Simulation summary

DFT-r2SCAN predicts that the (1-21) face of Rb4CuSi2O7 (P-1) (terminated by O (out of SiO), with Si (out of SiO) and RbO beneath, from the bulk band edges) has an ionisation energy of 3.8 eV.

DFT-HSE06 gives the (110) face of ordered CdTe0.875Se0.125 (F-43m) (terminated by a half-occupied layer of Cd4Te4, with Cd4Te3Se beneath, from the bulk band edges) an ionisation energy of 5.9 eV.

r²SCAN+rVV10 gives the (-111) face of PtB2S4O16 (P-1) (O-terminated, with BO beneath, from the bulk band edges) an ionisation energy of 7.4 eV.

r²SCAN+rVV10 predicts that the (001) face of ordered ZnSnSb0.5P1.5 (C2) (terminated by a half-occupied layer of Sb, with Zn beneath, from the bulk band edges) has an ionisation energy of 4.6 eV.

DFT-HSE06 predicts that the (001) surface of K2PdSe2 (Immm) (ending in K over PdSe2, from the bulk band edges) has an ionisation energy of 2.8 eV.

DFT-HSE06 gives the (110) face of cadmium antimonide CdSb2 (I4_122) (terminated by a half-occupied layer of Cd, with 2 Sb beneath, from the bulk band edges) an ionisation energy of 4.8 eV.

DFT-HSE06 gives the (102) face of Ca4(CN2)N2 (Pnma) (terminated by N (out of CaN2), with C (out of CaC), Ca (out of CaC), CaN, CaCN2, CaN (out of CaN2) and N beneath, from the bulk band edges) an ionisation energy of 4.0 eV.

DFT-r2SCAN predicts that the (100) face of lanthanum aluminum chromium sulfide La3AlCrS7 (P2_1) (La-terminated, with LaS2 beneath, from the bulk band edges) has an ionisation energy of 3.0 eV.

DFT-HSE06 predicts that the (100) face of double perovskite barium indium niobate (InNbO4-terminated, with O beneath, from the bulk band edges) has an ionisation energy of 6.9 eV.

DFT-HSE06 predicts that the (110) face of chalcopyrite silver aluminum selenide (I-42d) (Se-terminated, with AgAl beneath, from the bulk band edges) has an ionisation energy of 6.4 eV.

DFT-HSE06 predicts that the (110) surface of NiSiO3 (C2/c) (ending in O over Ni and O, from the bulk band edges) has an ionisation energy of 8.4 eV.

DFT-HSE06 predicts that the (111) face of Mg6SeS5 (C2/m) (Mg2S2-terminated, with Mg2SeS beneath, from the bulk band edges) has an ionisation energy of 5.9 eV.

DFT-r2SCAN gives the (101) face of tetragonal calcium tungstate (CaO-terminated, with O beneath, from the bulk band edges) an ionisation energy of 6.4 eV.

DFT-r2SCAN gives the (110) face of rubidium yttrium fluoride RbY3F10 (Fm-3m) (terminated by F (out of 5 F), with 2 F, 2 Y, 4 F (out of 5 F) and Rb2Y2F6 beneath, from the bulk band edges) an ionisation energy of 7.9 eV.

DFT-r2SCAN predicts that the (001) surface of Na2Cr2O7 (P-1) (ending in Na over NaO, from the bulk band edges) has an ionisation energy of 6.6 eV.

DFT-r2SCAN gives the (001) face of ordered AlAs0.5P0.5 (I-42d) (terminated by a half-occupied layer of Al, with AsP beneath, from the bulk band edges) an ionisation energy of 5.7 eV.

DFT-HSE06 predicts that the (100) face of SrCaZnSbAs (Cmc2_1) (SrCaZnSbAs-terminated, with SrCaZnSbAs beneath, from the bulk band edges) has an ionisation energy of 3.7 eV.

DFT-HSE06 gives the (10-11) face of Ag3VSe3S (R3m) (terminated by a half-occupied layer of Ag, with 2 Se beneath, from the bulk band edges) an ionisation energy of 4.7 eV.

DFT-HSE06 gives the (001) face of ordered Sr0.8Ca0.2O (I4/m) (Sr4CaO5-terminated, with Sr4CaO5 beneath, from the bulk band edges) an ionisation energy of 4.6 eV.

DFT-HSE06 predicts that the (11-20) face of barium platinate (BaPtO3) (P6_3mc) (O-terminated, with BaPtO beneath, from the bulk band edges) has an ionisation energy of 6.2 eV.

DFT-r2SCAN gives the (001) face of ordered Cu3Ta0.5Nb0.5S4 (P-4m2) (terminated by a half-occupied layer of Cu, with 4 S beneath, from the bulk band edges) an ionisation energy of 4.7 eV.

DFT-r2SCAN predicts that the (010) face of strontium silver gold oxide Sr2AgAuO4 (C2/m) (O-terminated, with 2 Sr beneath, from the bulk band edges) has an ionisation energy of 3.6 eV.

DFT-HSE06 gives the (001) face of sodium iron trifluoride (NaFeF3) (Cmcm) (F-terminated, with Fe beneath, from the bulk band edges) an ionisation energy of 5.8 eV.

DFT-HSE06 gives the (001) surface of Cu2Al2SeS3 (C2) (ending in S over Al, from the bulk band edges) an ionisation energy of 6.4 eV.